Calculated properties

crystal & theory & remark & result \\
\hline
V_O in a-InGaZnO$_4$ (cooling rate 3 K/ps) & r2SCAN meta-GGA & a learned potential made the glass; not checked against measurements; the RPA puts such levels lower in energy; some of its traps are shallow in r2SCAN, and may ionise in a larger cell & σ[ε(+2/0)] over samples, each charge at its lowest-energy site 0.18 eV \\
H interstitial in amorphous In-Ga-Zn-O (In:Ga:Zn = 2:3:1) & HISS & a learned potential made the glass; not checked against measurements & standard deviation σ over samples of the transition energy level ε(+1/-1), based on the energetically preferred site of each charge state, with q = -1 limited to hydride geometries 0.13 eV \\
H interstitial in amorphous In-Ga-Zn-O (In:Ga:Zn = 3:2:1) & HSE06 (relaxed in HSE06) & a learned potential made the glass; not checked against measurements; the RPA puts such levels lower in energy; some of its traps are shallow in r2SCAN, and may ionise in a larger cell & σ[ε(+1/-1)] over samples, each charge at its lowest-energy site 0.16 eV \\
interstitial H in amorphous In-Ga-Zn oxide (In:Ga:Zn = 1:4:1) & HSE06 hybrid DFT & a learned potential made the glass; not checked against measurements; the RPA puts such levels lower in energy; some of its traps are shallow in r2SCAN, and may ionise in a larger cell & σ[ε(+1/-1)] over samples, each charge at its lowest-energy site 0.14 eV \\